Compound & Symmetry & Case & Functional & Remark & Result & lab value \\
\hline
silver phosphide (Ag$_3$P$_{11}$) & Cm & - & DFT (PBEsol) & - & median energy of the optical transitions 3.532 eV & - \\
La2SiO5 & C2/c & -3% biaxial strain in the (001) plane & HSE06 hybrid DFT & - & calculated band gap 5.63 eV & La2SiO5 (P21/c): optical gap = 4.94 eV (undoped, indirect Tauc plot, diffuse reflectance) \\
scandium bismuth selenide (Sc$_5$BiSe$_4$) & Immm & biaxial ε$_∥$ = -1%, (001) plane & DFT (PBEsol) & - & volume 20.7 Å³/atom & - \\
anatase-type SnO$_2$ & - & - & revPBE0 & - & calculated band gap 4.22 eV & SnO2 (rutile, P42/mnm): band gap = 3.7 eV (0 K) \\
indium vanadium oxide (InVO$_4$) & I4$_1$/a & strained +3% in shear between [100] and [001] & r2SCAN meta-GGA & - & electron effective mass 1.16 m_e & - \\
GeSi11 & P31m & - & PET-OMAD-S (machine-learned potential) & - & formation energy 0.00 eV/atom & - \\
SrAsF & Cmcm & - & HSE12 & doubtful: the k-mesh, or the interpolation on it, may be too coarse & density of states within about 0.2 eV of the Fermi level 0.142 states/eV per atom & - \\
ordered Hf$_2$Sc$_{0.5}$Ga$_{0.5}$N & P$\bar{6}$m2 & - & r2SCAN meta-GGA & - & formation energy -1.14 eV/atom & - \\